Within DFT (PBEsol), FeCo3PdNi3 in P-4m2 (+2.4% uniaxial strain along [001], other dimensions held) is found to have a net magnetic moment of 1.22 μB/atom.
Pb<sub>2</sub>ZrSnO<sub>6</sub> in P4mm was studied in DFT (PBE), where its volume equals 14.6 Å³/atom.